Calculated properties

Crystal & Space group & Case & Theory & Remark & Result \\
\hline
Hf$_{2}$ScZn$_{9}$(100) slab & C2/m, no. 12 & film 4.2 angstroms in thickness & r2SCAN & - & DOS near E$_{F}$ (about ±0.2 eV) 0.854 states/eV per atom \\
Cr$_{4}$Fe$_{5}$(100) slab & I4/mmm, no. 139 & film 8.3 angstroms in thickness & PBEsol & doubtful & DOS near E$_{F}$ (about ±0.2 eV) 1.014 states/eV per atom; DOS spin polarization near E$_{F}$ -11.05 %; largest local spin magnetic moment μ$_{spin}$ 2.307 Bohr magnetons \\
FeZn$_{2}$(001) slab & I4$_{1}$/amd, no. 141 & film 5.4 angstroms in thickness & HSE06 & - & DOS near E$_{F}$ (about ±0.2 eV) 0.257 states/eV per atom; DOS spin polarization near E$_{F}$ -2.10 %; largest local spin magnetic moment μ$_{spin}$ 2.918 Bohr magnetons \\
AsAuCa(11$\bar{2}$0) slab & P$\bar{6}$m2, no. 187 & film 10.8 angstroms in thickness & BEEF-vdW & - & DOS near E$_{F}$ (about ±0.2 eV) 0.274 states/eV per atom \\
In$_{3}$Ir$_{2}$ & - & (0001)-cut slab, film thickness ~11 Å & r2SCAN & - & DOS near E$_{F}$ (about ±0.2 eV) 0.521 states/eV per atom \\
Ag2Cu7Al3 & Imm2 & (010) surface, 11.1 Å film & r2SCAN & doubtful & DOS near E$_{F}$ (about ±0.2 eV) 0.282 states/eV per atom \\
Zr2Ga & P63/mmc & (10-10) surface, 4.2 Å film & r2SCAN & - & DOS near E$_{F}$ (about ±0.2 eV) 1.575 states/eV per atom \\
CrMnRuSb(110) slab & F$\bar{4}$3m, no. 216 & film 6.5 angstroms in thickness & PBEsol & - & DOS near E$_{F}$ (about ±0.2 eV) 0.851 states/eV per atom; largest local spin magnetic moment μ$_{spin}$ 3.784 Bohr magnetons \\
BHf$_{4}$In$_{2}$N & P$\bar{3}$m1, no. 164 & - & r2SCAN & - & DOS near E$_{F}$ (about ±0.2 eV) 0.339 states/eV per atom \\
O$_{6}$Ti$_{2}$W & - & (10$\bar{1}$0)-cut slab, film thickness ~13 Å, plane indexed on the ordered lattice, Mo replacing the outermost Ti atoms & MS0 & - & DOS near E$_{F}$ (about ±0.2 eV) 0.386 states/eV per atom; DOS spin polarization near E$_{F}$ 43.42 %; largest local spin magnetic moment μ$_{spin}$ 0.595 Bohr magnetons \\
Cu$_{3}$Sn(111) slab & Pm$\bar{3}$m, no. 221 & film 11.0 angstroms in thickness & PBEsol & doubtful & DOS near E$_{F}$ (about ±0.2 eV) 0.346 states/eV per atom \\
Al$_{3}$NbRh$_{2}$ & - & (110)-cut slab, film thickness ~8 Å, plane indexed on the ordered lattice, Ti replacing the outermost Al atoms & PBEsol & - & DOS near E$_{F}$ (about ±0.2 eV) 0.745 states/eV per atom \\